Task: estimate the r²SCAN+rVV10 result for the reaction TiCl4 → TiCl3* + Cl* (dissociative adsorption) on bare Ag(111) surface (1.15 nm² supercell) (remark: a structure isn't fully relaxed).
Answer: Ti-Cl distance at the transition state (a bond that the reaction breaks) 3.22 Å and lower bound on the transition state's imaginary frequency 85 cm-1